Calculated properties

[DFT (PBE)] GaAlNP (P3m1), applied [11-20]–[1-100] shear of +4.5%: mean distance to the nearest neighbour = 2.070 Å, shortest distance from Al to its first shell of neighbours = 2.028 Å, longest distance from Al to its first shell of neighbours = 2.108 Å
[DFT (PBEsol)] FePt2Pd (Pmmm), on the lattice of FePt2Ni: mean distance to the nearest neighbour = 2.614 Å, mean distance from the Pd site to its 12 nearest neighbours = 2.664 Å
[DFT (r2SCAN)] KAlGeO₄ (P31c), lattice fixed to that of KAlSiO₄: mean distance to the nearest neighbour = 1.881 Å, mean distance from the Ge site to its 4 nearest neighbours = 1.731 Å
[DFT (PBE)] FeNiB₂ (Pmn2₁), +2.4% biaxial strain parallel to (001), zero out-of-plane strain: mean distance to the nearest neighbour = 1.985 Å, shortest distance from Fe to its first shell of neighbours = 2.054 Å, longest distance from Fe to its first shell of neighbours = 2.148 Å